Computed values

compound & space group & functional & result \\
\hline
BiBO$_3$ & P2$_1$/c, no. 14 & r2SCAN & bulk modulus 69 GPa \\
RhVO$_4$ & P$\bar{4}$2$_1$m, no. 113 & HSE06 & calculated least direct gap 1.44 eV; calculated band gap with spin-orbit coupling 1.27 eV \\
Mo$_2$AlC & P$\bar{6}$m2, no. 187 & r2SCAN & bulk modulus 218 GPa \\
CoPdSi & F$\bar{4}$3m, no. 216 & PBEsol & magnetic moment 0.00 μB/atom \\